Calculated properties

When AuLaTe2 (space group Pbcm, no. 57) is calculated with DFT-HSE06, the calculated least direct gap is 1.32 eV, the calculated band gap with spin-orbit coupling is 1.01 eV and the calculated least direct gap with spin-orbit coupling is 1.12 eV. When Au2Ba2Sb (space group C2/m, no. 12) is calculated with r2SCAN+rVV10, the states at Fermi level with spin-orbit coupling is 0.40 per eV per atom. We ran DFT-r2SCAN on PtPd4Ti (space group C2/m, no. 12) and found that its unscreened plasma energy of free electrons is 4.59 eV, its least unscreened plasma energy over polarisations is 4.33 eV, its lowest plasmon is 8.45 eV, its plasmonic quality −ε1/ε2 at 633 nm is 0.18, its sunlight absorbed by an opaque piece is 33 % and its daylight through a 10 nm film is 13 %. When IrRuLa4 (space group Cmmm, no. 65) is calculated with DFT-r2SCAN, the unscreened plasma energy of free electrons is 2.60 eV, the least unscreened plasma energy over polarisations is 2.40 eV, the lowest plasmon is 10.86 eV, the plasmonic quality −ε1/ε2 at 633 nm is 0.15, the sunlight absorbed by an opaque piece is 45 % and the daylight through a 10 nm film is 28 %.